Simulation summary

Compound & Symmetry & Case & Theory & Remark & Result \\
\hline
PbSnTe2 & P-1 & - & r2SCAN+rVV10 & - & length of lattice vector a 8.127 Å; b 8.130 Å; c lattice constant 9.061 Å; mass density 7.331 g/cm3; average nearest-neighbor distance 2.959 Å \\
Sb$_{2}$TeO$_{6}$ & Ccce & - & r²SCAN & - & median optical excitation energy 5.905 eV \\
BaRh$_{3}$Zn$_{2}$ intermetallic & P6/mmm & biaxial ε$_{∥}$ = -1.2%, (0001) plane & HSE06 & - & E$_{strained}$ − E$_{unstrained}$ 3.101 meV/atom; mean in-plane normal stress in the tension-positive convention -2.402 GPa \\
TaCu5 & P4/mmm & - & MACE-MPA-0 (machine-learned potential) & - & lowest ω$_{opt}$(Γ) (< 0 if imaginary) 70.91 cm⁻¹ \\
Mg$_{3}$BeTeS$_{3}$ & Amm2 & - & r²SCAN & - & volume per atom 22.7 Å3/atom \\
KAuCdS$_{2}$ (potassium gold cadmium sulfide) & P2/c & - & r2SCAN+rVV10 & doubtful: it includes the strain energy of another functional's geometry & E$_{form}$ -0.86 eV per atom \\
TiCrAs2 & Pmc21 & - & MS-B86bl & doubtful: it includes the strain energy of another functional's geometry & E$_{form}$ -0.57 eV per atom \\
Ti$_{2}$FePdSb$_{2}$ (titanium iron palladium antimonide) & I$\bar{4}$2d & P = 10 GPa & HSE06 & - & volume per atom 16.8 Å3/atom \\
IrGa$_{2}$O$_{6}$ (iridium gallium oxide) & Pnnm & uniaxially strained by -1% along [100] & r²SCAN & - & length of lattice vector a 4.456 Å; b 5.171 Å; c lattice constant 8.382 Å; mass density 7.354 g/cm3; average nearest-neighbor distance 1.933 Å; minimum first-shell distance around Ir 1.925 Å \\
SnVS$_{2}$Se$_{2}$ & P$\bar{3}$m1 & - & rev-vdW-DF2 & - & net magnetic moment μ 0.17 μB per atom \\
Fe$_{3}$CoNi$_{8}$ intermetallic & Cmmm & - & mBEEF & doubtful: it includes the strain energy of another functional's geometry & E$_{form}$ -0.15 eV per atom \\
La$_{2}$SiO$_{5}$ & C2/c & biaxial ε$_{∥}$ = +1.5%, (001) plane & r²SCAN & - & length of lattice vector a 11.61 Å; b 12.03 Å; c lattice constant 11.53 Å; mass density 4.835 g/cm3; average nearest-neighbor distance 1.918 Å; minimum first-shell distance around Si 1.630 Å \\